{"compound": "MoSi2", "space_group": "I4/mmm", "system": "P migration by the interstitial mechanism, on the way P takes a site of Si and pushes that atom out, at the highest saddle for diffusion in three dimensions, P next to 2 Si and 4 Mo, host Si displaced off the lattice sites", "method": "DFT-r2SCAN", "energy ħω of the lower of the two P modes transverse to the diffusion path (frozen lattice) [meV]": 57, "upper local-mode energy ħω_⊥ of phosphorus transverse to the path (frozen host) [meV]": 58}